Simulation summary

## monoclinic CsKSnS$_3$ [C2/m, No. 12]
r²SCAN results
ionisation energy of a hydrogen-like donor: 140.3 meV
donor Bohr radius: 6.6 Å
static dielectric constant for point-charge screening: 8.9

## (100)-oriented tetragonal LaRu$_4$B$_4$ surface [P4$_2$/n, No. 86]
r²SCAN results
workfunction: 3.2 eV